Calculated properties

SiO2 (Pna21), (100) surface, 5.1 Å film; DFT (PBEsol); E<sub>vac</sub> − E<sub>CBM</sub>: 2.75 eV; vs lab value: SiO2 (amorphous): electron affinity = 0.9 eV (300 K, approximate)
LiSbO<sub>3</sub> (R-3, No. 148), (11-20) facet, film thickness 7.8 Å; DFT (PBEsol); E<sub>vac</sub> − E<sub>CBM</sub>: 5.19 eV
AlBN2 (Pmc21), (010) surface, 5.0 Å film; TPSS; E<sub>vac</sub> − E<sub>CBM</sub>: 3.15 eV
SrSnMoO6 (P312), (11-20) surface, 5.3 Å film; DFT (PBE); E<sub>vac</sub> − E<sub>CBM</sub>: 5.39 eV